Computed values

crystal & space group & method & polycrystalline shear modulus in the Voigt-Reuss-Hill approximation [GPa] & modulus of elasticity (Hill average) [GPa] & νH & polycrystalline longitudinal sound velocity [km/s] & shear sound speed (polycrystalline) [km/s] & Debye temperature derived from elastic moduli [K] \\
\hline
ordered K0.5Na0.5NbS3 & Cm & MACE-MPA-0 (machine-learned potential) & 18.91 & 48.13 & 0.273 & 4.412 & 2.467 & 285.3 \\